## orthorhombic AsCa₂Pt₂ [Immm]
r²SCAN results
reflectance at 450 nm: 36 %
reflectance at 550 nm: 50 %
reflectance at 633 nm: 56 %
reflectance at 650 nm: 57 %